{"formula": "bare (100) face of W", "case": "one impact of a neutral 15 eV He atom, incident along the normal, on a line that passes 0.19 Å from W 1.5 Å below the top and 0.21 Å from W 4.7 Å below the top, slab at 0 K, at the moment of the greatest force on the projectile", "xc": "r2SCAN molecular dynamics", "remark": "one trajectory, not a mean", "net force on the projectile [eV/Å]": 51.4, "projectile–W nearest-neighbor distance [angstrom]": 1.14, "projectile depth d below the host's uppermost atom (d < 0 above it) [angstrom]": 0.40, "instantaneous projectile kinetic energy [eV]": 0.93}
{"formula": "fluorinated monoclinic HfO2(-111), with 18.3 F per nm²", "case": "one impact of a neutral 15 eV Ar atom, incident along the normal, aimed at a point 0.1 Å from the highest Hf atom, on a line that passes 0.54 Å from F 1.8 Å above the top and 0.10 Å from Hf at the top, slab at 0 K, at the moment of the greatest force on the projectile", "xc": "r2SCAN molecular dynamics", "remark": "one trajectory, not a mean", "net force on the projectile [eV/Å]": 17.7, "projectile–F nearest-neighbor distance [angstrom]": 1.71, "projectile depth d below the host's uppermost atom (d < 0 above it) [angstrom]": -3.17}
{"formula": "bare Si(100), with buckled dimers (p(2×2))", "case": "one impact of a neutral 50 eV Ar atom, incident along the normal, on a line that passes 1.79 Å from Si at the top and 0.84 Å from Si 1.4 Å below the top, slab at 0 K, at the moment of the greatest force on the projectile", "xc": "r2SCAN molecular dynamics", "remark": "one trajectory, not a mean", "net force on the projectile [eV/Å]": 40.7, "projectile–Si nearest-neighbor distance [angstrom]": 1.51, "projectile depth d below the host's uppermost atom (d < 0 above it) [angstrom]": 0.54, "instantaneous projectile kinetic energy [eV]": 28.01}